DFT results

SiO₂(101) (α-cristobalite, 4.9 single silanols/nm²), reaction Ge-O-H* + Ti(OMe)4 → Ge-O-Ti(OMe)3* + MeOH (next cycle's ligand exchange; following O-H* + GeCl4 → O-GeCl3* + HCl and then O-GeCl3* + H2O → O-GeCl2(OH)* + HCl and then O-GeCl2(OH)* + H2O → O-GeCl(OH)2* + HCl and then O-GeCl(OH)2* + H2O → O-Ge(OH)3* + HCl; the grafted Ge is bonded to one O of the surface), simulation box cross-sectional area: 1.63 nm2 | r2SCAN+rVV10 | d(Ti–O) of the new bond in the product: 1.83 Å